Relaxed structures from a DFT study of an O vacancy near the interface of orthorhombic HfO2(100) on amorphous SiO2

They can include metastable forms and reference structures, such as a clean host or a free molecule. Learned potentials proposed many of the starting structures, and made any amorphous part.

A periodic cell (Hf50O173Si37, charge +2), relaxed in HSE06:
260
Lattice="11.2608 0 0 0.0512 11.2991 0 0 0 25.829" pbc="T T T"
O 9.632 7.98 0.011
O 11.161 10.23 0.03
O 6.706 1.086 0.151
O 2.86 6.011 0.168
O 4.926 7.651 0.226
O 9.263 1.92 0.319
O 0.318 6.761 0.335
O 7.226 8.846 0.278
O 4.852 4.142 0.44
O 2.438 10.916 0.383
Hf 2.4 1.833 0.927
Hf 9.068 4.121 0.946
Hf 1.075 4.947 0.91
Hf 3.534 9.282 1.058
Hf 11.241 8.579 1.177
Hf 6.794 10.69 1.248
Hf 4.61 5.877 1.276
Hf 10.423 0.608 1.421
Hf 5.88 2.792 1.354
Hf 8.187 7.385 1.402
O 4.215 1.607 1.796
O 8.747 10.705 1.762
O 10.857 3.72 1.854
O 6.541 6.191 1.889
O 1.84 8.44 1.905
O 7.666 3.335 2.429
O 2.012 3.402 2.433
O 5.318 10.072 2.418
O 0.932 1.102 2.452
O 8.847 5.6 2.588
O 9.88 7.915 2.555
O 6.465 1.027 2.724
O 3.231 5.583 2.673
O 4.142 7.903 2.658
O 10.993 10.194 2.676
O 0.721 6.134 2.965
O 7.471 8.631 3.013
O 3.012 10.7 3.047
O 9.767 1.626 3.119
O 5.291 3.987 3.054
Hf 4.589 0.522 3.589
Hf 0.257 2.844 3.591
Hf 7.018 5.101 3.633
Hf 2.4 7.303 3.594
Hf 9.224 9.67 3.692
Hf 7.92 1.818 4.002
Hf 3.413 4.061 3.997
Hf 10.261 6.287 4
Hf 5.62 8.568 3.962
Hf 1.257 10.842 3.972
O 3.483 1.968 4.488
O 10.306 4.232 4.536
O 5.8 6.512 4.501
O 1.259 8.761 4.535
O 8.057 11.066 4.541
O 0.512 1.294 5.031
O 5.036 10.332 5.046
O 7.276 3.565 5.061
O 2.732 5.812 5.115
O 9.526 8.085 5.051
O 1.665 3.545 5.223
O 8.426 5.815 5.213
O 6.141 1.313 5.307
O 3.925 8.063 5.284
O 10.66 10.349 5.253
O 4.646 4.262 5.73
O 0.16 6.524 5.742
O 6.911 8.81 5.709
O 2.442 11.051 5.747
O 9.127 2.033 5.765
Hf 0.06 8.607 6.241
Hf 6.806 10.87 6.248
Hf 2.297 1.799 6.255
Hf 9.07 4.078 6.262
Hf 4.544 6.32 6.253
Hf 10.329 0.641 6.579
Hf 5.834 2.885 6.636
Hf 1.35 5.12 6.628
Hf 8.075 7.402 6.56
Hf 3.627 9.649 6.618
O 6.382 6.234 7.132
O 4.103 1.763 7.228
O 10.885 3.98 7.197
O 1.876 8.572 7.204
O 8.626 10.817 7.165
O 0.824 1.148 7.606
O 9.832 7.95 7.64
O 7.599 3.45 7.708
O 3.122 5.664 7.678
O 5.395 10.221 7.7
O 8.743 5.676 7.831
O 10.988 10.175 7.809
O 6.488 1.173 7.934
O 1.978 3.392 7.924
O 4.231 7.974 7.906
O 0.75 6.275 8.349
O 9.741 1.751 8.432
O 5.24 3.977 8.425
O 7.479 8.537 8.36
O 3.071 10.808 8.384
Hf 9.151 9.727 8.805
Hf 4.719 0.658 8.931
Hf 0.185 2.883 8.919
Hf 6.905 5.223 8.881
Hf 2.462 7.396 8.864
Hf 1.22 10.806 9.112
Hf 10.159 6.396 9.152
Hf 7.892 1.934 9.286
Hf 3.417 4.035 9.317
Hf 5.674 8.686 9.282
O 5.671 6.632 9.712
O 1.261 8.757 9.812
O 10.354 4.39 9.877
O 8.174 11.205 9.926
O 3.537 1.958 10.018
O 0.615 1.224 10.126
O 2.728 5.807 10.225
O 9.563 8.157 10.229
O 10.611 10.373 10.304
O 7.279 3.711 10.372
O 8.39 5.955 10.374
O 5.037 10.446 10.363
O 6.165 1.461 10.565
O 1.611 3.502 10.598
O 3.789 8.195 10.633
O 4.635 4.312 11.048
O 0.113 6.658 11.045
O 6.937 8.943 10.982
O 2.239 10.839 11.045
O 9.1 2.197 11.11
Hf 11.194 8.709 11.344
Hf 4.443 6.382 11.449
Hf 2.166 1.552 11.49
Hf 8.995 4.255 11.48
Hf 6.803 10.967 11.621
Hf 9.989 0.467 11.654
Hf 1.176 5.191 11.788
Hf 8.118 7.497 11.827
Hf 5.914 3.044 12.023
Hf 3.651 9.734 12.071
O 6.36 6.265 12.163
O 10.807 3.915 12.476
O 0.286 1.434 12.648
O 8.499 11.068 12.575
O 2.884 5.902 12.738
O 9.771 8.159 12.812
O 3.499 0.691 12.886
O 10.96 10.213 12.87
O 6.123 1.255 13.047
O 8.768 5.752 12.956
O 5.31 10.308 13.149
O 1.9 3.188 13.225
O 7.475 3.749 13.175
O 4.63 7.65 13.181
Si 0.271 2.842 13.426
O 4.484 3.233 13.477
O 2.38 9.33 13.519
Si 6.085 7.112 13.605
O 7.274 8.15 13.568
Si 4.879 0.503 13.768
O 0.764 5.716 13.752
Si 10.233 9.218 13.968
Si 7.832 5.077 14.13
Si 3.164 3.396 14.344
Si 2.239 6.016 14.286
O 6.472 5.879 14.615
O 0.217 8.509 14.697
O 10.976 2.713 14.878
Si 1.792 8.761 14.925
O 2.952 4.806 15.07
O 9.168 9.598 15.104
O 2.489 7.325 15.161
O 4.805 0.681 15.375
O 2.843 2.253 15.434
O 8.735 4.927 15.444
O 0.334 0.329 15.913
Si 10.972 1.777 16.202
O 1.888 9.623 16.294
Si 4.101 1.809 16.358
O 9.477 7.321 16.379
O 4.989 3.172 16.487
O 9.425 1.569 16.592
Si 9.236 8.911 16.6
Si 9.395 5.744 16.697
Si 0.665 10.443 17
O 10.792 5.009 17.058
O 7.423 3.095 17.248
O 0.512 2.603 17.327
O 10.569 9.575 17.269
O 7.853 9.16 17.438
Si 5.977 3.62 17.701
O 3.678 1.361 17.848
Si 8.604 2.192 17.838
Si 11.021 3.8 18.129
O 6.047 5.191 18.106
O 8.578 5.56 18.053
O 1.088 11.138 18.396
O 7.955 1.002 18.698
O 9.645 3.116 18.672
Si 7.118 8.918 18.901
O 5.507 2.784 18.993
Si 7.302 5.813 18.972
O 5.501 9.061 19.172
Si 4.24 1.846 19.316
O 7.332 7.379 19.282
O 0.651 4.282 19.352
O 1.261 6.859 19.66
O 10.078 0.013 19.782
Si 8.494 0.106 19.93
O 7.853 9.949 19.907
Si 0.401 10.888 19.853
O 4.731 0.545 20.104
O 0.514 9.312 20.061
O 3.078 8.691 20.336
O 3.269 2.644 20.352
O 7.432 5.05 20.378
Si 1.157 5.404 20.362
Si 1.545 8.193 20.536
Si 4.682 8.764 20.566
O 2.633 5.082 20.894
O 1.034 0.4 21.062
O 5.077 4.305 21.2
O 8.165 0.876 21.29
O 5.176 7.415 21.321
Si 3.557 3.881 21.397
Si 4.712 0.171 21.682
Si 6.578 4.592 21.666
O 0.185 5.495 21.658
O 5.031 9.893 21.675
O 1.101 7.903 22.072
O 7.256 3.241 22.213
O 3.295 0.473 22.343
Si 7.313 1.648 22.388
Si 1.709 0.642 22.498
O 5.832 1.015 22.476
O 6.482 5.745 22.805
Si 0.451 6.605 22.809
Si 5.456 7 22.862
O 3.347 3.656 22.994
O 1.378 2.107 23.109
O 4.08 6.683 23.639
O 1.26 10.874 23.63
O 10.353 6.768 23.663
O 6.166 8.195 23.728
O 8.113 1.414 23.781
O 1.597 6.198 23.861
Si 2.489 2.827 24.085
Si 2.813 6.941 24.638
O 3.296 1.734 24.94
Si 10.132 6.436 25.244
O 2.639 8.465 25.156
Si 5.863 8.672 25.218
Si 1.146 11.067 25.211
Si 7.903 1.929 25.261
O 1.853 3.561 25.455
O 10.618 4.782 25.495
O 7.405 3.424 25.628
O 5.193 10.096 25.618
O 0.581 1.228 25.75
O 8.592 5.893 25.813

A periodic cell (Hf50O173Si37, charge +1, net moment 1 μB), relaxed in HSE06:
260
Lattice="11.2608 0 0 0.0512 11.2991 0 0 0 25.829" pbc="T T T"
O 9.639 7.971 0.011
O 11.161 10.222 0.037
O 6.709 1.077 0.153
O 2.868 6.007 0.161
O 4.933 7.643 0.22
O 9.267 1.91 0.304
O 0.331 6.76 0.328
O 7.232 8.842 0.27
O 4.86 4.14 0.434
O 2.442 10.913 0.387
Hf 2.398 1.83 0.938
Hf 9.072 4.114 0.95
Hf 1.083 4.951 0.938
Hf 3.54 9.281 1.069
Hf 11.245 8.571 1.184
Hf 4.613 5.873 1.282
Hf 6.798 10.682 1.255
Hf 10.421 0.605 1.428
Hf 5.878 2.788 1.357
Hf 8.189 7.377 1.401
O 4.217 1.601 1.794
O 8.749 10.703 1.758
O 10.861 3.704 1.851
O 6.547 6.185 1.883
O 1.847 8.429 1.897
O 7.667 3.323 2.426
O 2.012 3.39 2.436
O 5.313 10.058 2.41
O 0.935 1.091 2.45
O 8.85 5.59 2.58
O 4.147 7.883 2.647
O 9.881 7.905 2.554
O 6.461 1.015 2.725
O 3.216 5.568 2.66
O 10.991 10.188 2.673
O 5.291 3.989 3.044
O 0.719 6.122 2.95
O 7.473 8.632 2.998
O 3.014 10.686 3.036
O 9.765 1.619 3.115
Hf 4.589 0.51 3.595
Hf 0.257 2.835 3.6
Hf 7.025 5.093 3.637
Hf 2.408 7.294 3.599
Hf 9.23 9.66 3.699
Hf 7.917 1.808 4.01
Hf 3.416 4.053 4.003
Hf 10.262 6.277 4.005
Hf 5.625 8.557 3.96
Hf 1.256 10.833 3.973
O 3.487 1.96 4.478
O 10.304 4.223 4.528
O 5.801 6.501 4.487
O 1.249 8.75 4.511
O 8.064 11.056 4.538
O 0.511 1.283 5.022
O 9.527 8.075 5.046
O 5.042 10.32 5.035
O 7.273 3.556 5.056
O 2.737 5.802 5.107
O 1.668 3.533 5.216
O 8.431 5.806 5.205
O 10.665 10.339 5.247
O 6.151 1.298 5.312
O 3.925 8.052 5.255
O 4.649 4.249 5.723
O 0.167 6.513 5.727
O 6.914 8.796 5.694
O 2.447 11.041 5.73
O 9.126 2.025 5.758
Hf 0.065 8.596 6.242
Hf 2.295 1.788 6.258
Hf 9.067 4.072 6.271
Hf 4.549 6.315 6.256
Hf 6.816 10.854 6.261
Hf 10.319 0.629 6.586
Hf 5.83 2.87 6.646
Hf 1.352 5.109 6.632
Hf 8.079 7.394 6.572
Hf 3.631 9.637 6.608
O 6.392 6.21 7.113
O 1.898 8.535 7.148
O 4.104 1.743 7.213
O 10.888 3.964 7.177
O 8.629 10.799 7.17
O 0.82 1.136 7.586
O 9.848 7.936 7.631
O 7.601 3.434 7.705
O 3.132 5.643 7.67
O 5.395 10.206 7.682
O 8.748 5.667 7.825
O 10.985 10.169 7.797
O 6.489 1.158 7.947
O 1.977 3.378 7.915
O 4.247 7.95 7.862
O 0.759 6.247 8.334
O 7.488 8.526 8.34
O 9.737 1.747 8.424
O 5.24 3.954 8.419
O 3.067 10.785 8.372
Hf 9.172 9.7 8.838
Hf 4.717 0.633 8.941
Hf 0.179 2.878 8.921
Hf 6.917 5.206 8.88
Hf 2.477 7.387 8.85
Hf 1.211 10.795 9.104
Hf 10.174 6.403 9.164
Hf 7.894 1.921 9.308
Hf 3.415 4.012 9.317
Hf 5.672 8.674 9.278
O 5.671 6.601 9.677
O 1.224 8.742 9.681
O 10.321 4.364 9.854
O 8.221 11.213 9.946
O 3.518 1.94 9.993
O 0.62 1.22 10.095
O 2.73 5.793 10.219
O 9.586 8.144 10.221
O 5.043 10.42 10.329
O 10.646 10.352 10.315
O 7.275 3.702 10.378
O 8.389 5.955 10.373
O 6.159 1.442 10.58
O 1.603 3.508 10.601
O 3.814 8.165 10.55
O 6.969 8.938 10.941
O 4.639 4.292 11.035
O 0.093 6.62 11.007
O 9.101 2.202 11.127
O 2.19 10.792 11.078
Hf 4.449 6.372 11.413
Hf 0.095 8.704 11.383
Hf 2.15 1.542 11.485
Hf 8.997 4.26 11.477
Hf 9.955 0.431 11.643
Hf 6.754 10.938 11.636
Hf 1.21 5.225 11.801
Hf 8.194 7.53 11.813
Hf 5.897 3.035 12.053
O 6.367 6.328 12.128
Hf 3.504 9.605 12.139
O 10.808 3.965 12.496
O 0.27 1.464 12.602
O 8.467 11.051 12.576
O 2.96 5.846 12.767
O 9.864 8.159 12.825
O 3.484 0.838 12.874
O 10.984 10.259 12.88
O 8.76 5.783 12.954
O 6.098 1.256 13.077
O 4.613 7.718 13.105
O 5.246 10.323 13.095
O 1.89 3.226 13.227
O 7.447 3.79 13.18
Si 0.268 2.854 13.404
O 4.5 3.325 13.515
Si 6.084 7.196 13.54
O 7.281 8.227 13.519
Si 4.822 0.496 13.748
O 0.792 5.824 13.731
O 2.64 9.687 13.92
Si 10.311 9.235 13.974
Si 7.795 5.133 14.113
Si 3.153 3.445 14.348
Si 2.269 6.072 14.284
O 6.451 5.973 14.58
O 0.327 8.616 14.727
O 10.985 2.678 14.859
O 2.899 4.835 15.108
O 2.56 7.381 15.149
Si 1.892 8.856 15.066
O 9.212 9.586 15.097
O 4.762 0.664 15.365
O 2.837 2.291 15.434
O 8.679 4.966 15.444
O 0.372 0.298 15.943
Si 11.004 1.754 16.188
Si 4.087 1.807 16.339
O 9.496 7.33 16.395
O 5.006 3.151 16.482
O 1.864 9.544 16.541
O 9.455 1.545 16.585
Si 9.225 8.919 16.596
Si 9.383 5.75 16.688
O 10.774 4.994 17.024
Si 0.63 10.443 17.084
O 7.442 3.075 17.244
O 0.53 2.608 17.306
O 10.504 9.612 17.331
O 7.815 9.146 17.406
Si 5.992 3.593 17.692
O 3.668 1.37 17.84
Si 8.626 2.169 17.822
Si 11.025 3.796 18.101
O 6.058 5.166 18.093
O 8.592 5.561 18.063
O 0.998 11.217 18.455
O 7.972 0.976 18.674
O 9.662 3.097 18.661
Si 7.083 8.907 18.869
O 5.518 2.769 18.991
Si 7.3 5.803 18.962
O 5.469 9.055 19.153
Si 4.234 1.848 19.305
O 0.643 4.302 19.325
O 7.298 7.37 19.258
O 1.257 6.871 19.66
Si 8.442 0.09 19.937
O 7.809 9.933 19.885
Si 0.357 10.906 19.91
O 10.076 11.281 19.901
O 4.714 0.548 20.105
O 0.519 9.328 20.069
O 3.269 2.651 20.345
O 7.429 5.052 20.376
Si 1.148 5.411 20.351
O 3.071 8.698 20.355
Si 1.539 8.201 20.543
Si 4.676 8.771 20.564
O 2.621 5.081 20.888
O 0.994 0.426 21.103
O 5.066 4.324 21.192
O 8.055 0.873 21.271
O 5.177 7.426 21.317
Si 3.55 3.886 21.394
O 0.179 5.497 21.649
Si 4.689 0.177 21.683
Si 6.568 4.603 21.662
O 5.037 9.904 21.667
O 1.086 7.906 22.073
O 7.232 3.251 22.221
O 3.268 0.458 22.34
Si 7.262 1.659 22.398
Si 1.691 0.651 22.526
O 5.775 1.045 22.501
O 6.481 5.757 22.799
Si 0.45 6.599 22.808
Si 5.454 7.01 22.859
O 3.344 3.655 22.991
O 1.373 2.118 23.133
O 4.078 6.685 23.63
O 1.248 10.872 23.645
O 10.353 6.754 23.663
O 6.164 8.205 23.723
O 8.089 1.411 23.772
O 1.604 6.196 23.849
Si 2.494 2.835 24.1
Si 2.816 6.942 24.638
O 3.301 1.734 24.943
Si 10.14 6.427 25.249
O 2.646 8.466 25.15
Si 5.865 8.671 25.22
Si 1.145 11.061 25.227
Si 7.901 1.922 25.26
O 1.863 3.563 25.47
O 10.628 4.779 25.506
O 7.408 3.417 25.626
O 5.196 10.093 25.617
O 0.582 1.224 25.756
O 8.597 5.884 25.808

A periodic cell (Hf50O173Si37, charge -1, net moment 1 μB), relaxed in HSE06:
260
Lattice="11.2608 0 0 0.0512 11.2991 0 0 0 25.829" pbc="T T T"
O 2.889 5.975 0.125
O 9.654 7.948 0.06
O 11.177 10.204 0.052
O 6.739 1.004 0.208
O 4.948 7.583 0.212
O 9.291 1.884 0.261
O 0.369 6.77 0.313
O 7.26 8.788 0.268
O 4.861 4.094 0.393
O 2.462 10.892 0.39
Hf 9.101 4.082 0.907
Hf 2.393 1.831 0.959
Hf 1.107 4.973 0.988
Hf 3.559 9.257 1.065
Hf 11.231 8.558 1.214
Hf 4.609 5.804 1.287
Hf 6.827 10.576 1.327
Hf 10.433 0.625 1.44
Hf 5.885 2.766 1.364
Hf 8.177 7.306 1.482
O 4.212 1.603 1.799
O 10.909 3.629 1.8
O 6.547 6.14 1.827
O 8.798 10.749 1.759
O 1.857 8.417 1.877
O 7.653 3.307 2.42
O 5.227 10.058 2.387
O 0.949 1.091 2.458
O 2.026 3.374 2.456
O 8.978 5.465 2.481
O 3.127 5.559 2.606
O 4.15 7.849 2.645
O 9.866 7.929 2.599
O 11.006 10.197 2.683
O 6.449 0.99 2.76
O 0.679 6.136 2.937
O 7.417 8.882 2.887
O 5.255 4.065 2.98
O 9.767 1.634 3.123
O 2.99 10.694 3.054
Hf 4.568 0.506 3.595
Hf 0.249 2.85 3.607
Hf 7.085 5.166 3.607
Hf 2.388 7.296 3.589
Hf 9.234 9.703 3.696
Hf 7.905 1.838 4.016
Hf 3.423 4.068 3.993
Hf 10.191 6.304 4.003
Hf 5.624 8.555 3.954
Hf 1.249 10.852 3.988
O 3.496 1.982 4.478
O 10.307 4.222 4.53
O 5.773 6.513 4.49
O 1.246 8.76 4.504
O 8.094 11.094 4.564
O 0.511 1.304 5.027
O 5.055 10.325 5.016
O 7.271 3.584 5.061
O 2.743 5.816 5.088
O 9.506 8.114 5.063
O 1.673 3.553 5.222
O 8.463 5.797 5.241
O 3.917 8.073 5.248
O 6.162 1.312 5.332
O 10.678 10.357 5.259
O 4.645 4.26 5.722
O 0.163 6.533 5.709
O 6.925 8.803 5.661
O 2.458 11.066 5.734
O 9.126 2.039 5.764
Hf 4.554 6.33 6.244
Hf 0.066 8.604 6.241
Hf 2.297 1.814 6.262
Hf 9.071 4.072 6.283
Hf 6.83 10.864 6.259
Hf 10.313 0.644 6.595
Hf 5.84 2.893 6.64
Hf 1.346 5.135 6.625
Hf 8.085 7.413 6.575
Hf 3.633 9.65 6.599
O 6.393 6.225 7.113
O 1.901 8.544 7.14
O 4.109 1.763 7.199
O 10.898 3.985 7.18
O 8.633 10.814 7.184
O 0.82 1.153 7.583
O 9.859 7.947 7.631
O 5.388 10.221 7.639
O 7.605 3.446 7.717
O 3.126 5.662 7.662
O 8.743 5.686 7.838
O 10.987 10.189 7.806
O 1.981 3.393 7.917
O 4.253 7.963 7.854
O 6.496 1.172 7.963
O 0.76 6.262 8.337
O 7.492 8.556 8.318
O 9.737 1.772 8.427
O 5.24 3.969 8.418
O 3.067 10.795 8.374
Hf 4.719 0.651 8.928
Hf 0.181 2.897 8.926
Hf 6.922 5.215 8.886
Hf 2.484 7.406 8.853
Hf 9.194 9.712 8.863
Hf 1.209 10.809 9.112
Hf 10.168 6.428 9.17
Hf 7.895 1.931 9.33
Hf 3.417 4.025 9.317
Hf 5.683 8.687 9.263
O 5.679 6.601 9.681
O 1.213 8.754 9.655
O 10.303 4.369 9.845
O 3.518 1.958 9.982
O 8.264 11.236 9.97
O 0.631 1.238 10.083
O 2.74 5.808 10.224
O 9.548 8.151 10.204
O 5.129 10.441 10.236
O 10.678 10.348 10.347
O 7.274 3.714 10.391
O 8.386 5.963 10.385
O 3.849 8.173 10.523
O 6.162 1.457 10.608
O 1.602 3.542 10.607
O 6.97 8.935 10.944
O 4.638 4.293 11.041
O 0.051 6.622 11.006
O 9.108 2.219 11.145
O 2.212 10.815 11.097
Hf 4.45 6.383 11.414
Hf 0.195 8.687 11.436
Hf 2.151 1.573 11.483
Hf 9.006 4.274 11.475
Hf 9.922 0.417 11.649
Hf 6.694 10.928 11.657
Hf 1.239 5.288 11.815
Hf 8.213 7.553 11.806
Hf 5.888 3.045 12.081
O 6.37 6.343 12.135
Hf 3.307 9.469 12.174
O 10.815 4.014 12.502
O 0.264 1.499 12.581
O 8.428 11.053 12.582
O 3.019 5.781 12.811
O 9.884 8.176 12.837
O 3.448 1.011 12.926
O 10.971 10.306 12.919
O 8.764 5.804 12.963
O 6.06 1.267 13.107
O 4.601 7.712 13.127
O 5.158 10.351 13.053
O 1.887 3.278 13.24
O 7.451 3.804 13.199
Si 0.273 2.885 13.384
Si 6.086 7.216 13.536
O 7.275 8.255 13.517
O 4.531 3.416 13.567
Si 4.76 0.501 13.739
O 0.81 5.88 13.738
Si 10.309 9.261 13.982
Si 7.796 5.153 14.11
O 2.671 9.798 14.051
Si 2.29 6.111 14.291
Si 3.154 3.5 14.354
O 6.467 6.005 14.592
O 10.987 2.692 14.844
O 0.31 8.674 14.789
Si 1.886 8.896 15.105
O 9.188 9.589 15.101
O 2.873 4.871 15.155
O 2.56 7.421 15.168
O 4.724 0.66 15.371
O 2.832 2.343 15.446
O 8.68 4.978 15.45
O 0.373 0.306 15.945
Si 11.018 1.771 16.166
Si 4.072 1.815 16.329
O 9.492 7.34 16.427
O 5.022 3.137 16.5
O 9.469 1.565 16.577
Si 9.206 8.93 16.593
O 1.829 9.537 16.616
Si 9.381 5.756 16.692
O 10.775 5.008 17.038
Si 0.596 10.46 17.101
O 0.541 2.626 17.289
O 7.455 3.066 17.28
O 7.785 9.14 17.399
O 10.455 9.652 17.353
Si 5.996 3.571 17.71
O 3.647 1.387 17.84
Si 8.651 2.162 17.829
Si 11.039 3.801 18.099
O 6.053 5.145 18.113
O 8.589 5.547 18.067
O 0.927 11.278 18.463
O 8.021 0.949 18.671
O 9.686 3.088 18.672
Si 7.068 8.891 18.859
O 5.524 2.74 19.009
Si 7.3 5.787 18.967
O 5.456 9.035 19.146
Si 4.221 1.838 19.306
O 0.656 4.299 19.329
O 7.296 7.357 19.253
O 1.278 6.861 19.663
O 7.786 9.916 19.882
Si 0.349 10.908 19.928
Si 8.43 0.066 19.954
O 0.568 9.331 20.018
O 10.058 11.222 20
O 4.676 0.522 20.094
O 3.274 2.646 20.359
O 7.437 5.036 20.38
Si 1.155 5.405 20.362
O 3.088 8.675 20.386
Si 1.549 8.195 20.543
Si 4.692 8.756 20.575
O 2.623 5.069 20.905
O 0.987 0.422 21.121
O 5.071 4.316 21.203
O 8.001 0.859 21.265
O 5.217 7.416 21.314
Si 3.555 3.876 21.417
O 0.172 5.507 21.646
Si 4.671 0.165 21.678
Si 6.577 4.588 21.67
O 5.063 9.899 21.662
O 1.046 7.925 22.058
O 7.242 3.237 22.226
O 3.253 0.416 22.34
Si 7.235 1.645 22.413
O 5.733 1.067 22.486
Si 1.683 0.642 22.551
O 6.508 5.745 22.798
Si 0.445 6.61 22.814
Si 5.478 6.997 22.864
O 3.351 3.64 23.006
O 1.38 2.118 23.137
O 4.093 6.655 23.597
O 10.359 6.765 23.676
O 6.179 8.188 23.722
O 1.239 10.862 23.658
O 8.047 1.361 23.778
O 1.629 6.204 23.808
Si 2.497 2.827 24.128
Si 2.841 6.926 24.623
O 3.297 1.71 24.944
O 2.688 8.453 25.114
Si 5.891 8.622 25.238
Si 1.159 11.04 25.249
Si 7.889 1.859 25.283
Si 10.146 6.429 25.271
O 1.875 3.557 25.49
O 10.661 4.791 25.513
O 7.395 3.36 25.62
O 5.218 10.042 25.626
O 0.603 1.21 25.754
O 8.602 5.866 25.778
